First-principles data

bare a-Al₂O₃, Cl atom (in BCl2; bonded to B) of reacted BCl3 (split into BCl2 (on Al and O) and Cl (on Al)), coverage 0.90 per nm² by r²SCAN+rVV10 (remark: one small patch, and a learned potential made the glass; other products may be lower) => d(Cl–B) 1.79 Å, Δz above the uppermost heavy atom of the adsorbate-free surface 2.3 Å
shorted capacitor of wurtzite Al0.67Sc0.33N (0001) on Pt(111) and under Zr-ended ZrN(111), 8 cation planes thick, ordered alloy with zigzag chains of the rarer cation, fcc Pt and rock-salt ZrN strained to fit the film, abrupt single-domain model, polarized away from the top interface, planes counted from the interface that the polarization points away from by r²SCAN+rVV10 (remark: not checked against measurements) => layer-projected DOS at the Fermi energy, cation layer 1 0.060 per eV per cation, layer-projected DOS at the Fermi energy, cation layer 2 0.0045 per eV per cation, layer-projected DOS at the Fermi energy, cation layer 3 0.00068 per eV per cation, layer-projected DOS at the Fermi energy, cation layer 4 8.6e-05 per eV per cation, layer-projected DOS at the Fermi energy, cation layer 5 0.00028 per eV per cation, layer-projected DOS at the Fermi energy, cation layer 6 0.00064 per eV per cation
bare AlN(10-10), F atom (bonded to C, and to Al of the surface; F-C 1.43 Å, F-surface Al 1.97 Å) of intact adsorbed hexafluoroacetylacetone (enol), coverage 1.08 per nm² by r²SCAN ΔSCF on r²SCAN+rVV10 geometries (remark: its lab check passed, but had no case like this; at best metastable, as a reacted form is lower) => F 1s BE (vs. E_vac of the adsorbate-free surface, one-point calibration to experiment) 693.97 eV
a-InZnO (In:Zn = 1:2), O atom (bonded to 4 Zn; 2.78 Å from the defect) at interstitial H (charge -1; as H on metal; nearest metals Zn at 1.9 Å, In at 1.9 Å, Zn at 1.9 Å, Zn at 3.2 Å and Zn at 3.2 Å) by DFT (r2SCAN) (remark: such values missed their lab check; a learned potential made the glass; usually not the lowest form at this charge; includes a lasting rearrangement of the glass) => electric quadrupole coupling constant C_Q of the O-17 nucleus 2.48 MHz, asymmetry parameter η of the electric field gradient tensor 0.66